Crystal; Space group; Case; Theory; Remark; Ionisation potential from a semi-local functional [eV]; Electron affinity (semilocal DFT) [eV]
(100)-oriented SrB2O4 surface; P21/c; -; r²SCAN+rVV10; -; 7.42; 0.41
CdZn3O4; I-42m; (110) surface; r²SCAN+rVV10; from the mean of two faces 0.5 eV apart; 5.97; 5.31
(010)-oriented InBr surface; Cmcm; -; r²SCAN+rVV10; -; 4.30; 3.30
(001)-oriented Re4V2Ta4O29 surface; C2; -; r²SCAN+rVV10; -; 9.36; 7.42
BiScSnO6; P42nm; (110) surface; r²SCAN+rVV10; -; 7.92; 6.58
(001)-oriented Ba2Sr2O7 surface; P4/mmm; -; r2SCAN meta-GGA; the crystal distorts in a learned potential; 4.54; 2.15
Nb2Mo2O11; C2/m; (001) surface; r²SCAN+rVV10; -; 8.63; 6.50
(001)-oriented NaCs2SiSe surface; P-42m; -; r²SCAN+rVV10; -; 1.77; 0.06
(110)-oriented HfSc2O5 surface; Cmc21; against: GaAs; r2SCAN meta-GGA; -; 6.58; 1.37
(0001)-oriented Ba8K3CsO10 surface; P-3m1; -; r²SCAN+rVV10; -; 1.22; -0.05
(001)-oriented Nb5BiNa6F36 surface; P1; -; r²SCAN+rVV10; from the mean of two unlike faces; 11.01; 7.22
(100)-oriented Zr2Y2O7 surface; Ama2; against: InP; r2SCAN meta-GGA; a learned potential puts a cut that couldn't be used 0.29 J/m² lower; 5.82; 1.59
GaSbO4; P21/c; (11-1) surface; r²SCAN+rVV10; -; 8.21; 6.20
(011)-oriented GeSi2O6 surface; Pbcn; against: GaAs; r²SCAN+rVV10; about 0.8 eV less on a face of like energy; 7.99; 3.21
Ta2Mo2O11; R-3m; (0001) surface; r²SCAN+rVV10; -; 9.01; 5.90
(010)-oriented SnSc2Bi2PbO12 surface; Cmm2; -; r²SCAN+rVV10; -; 7.88; 6.84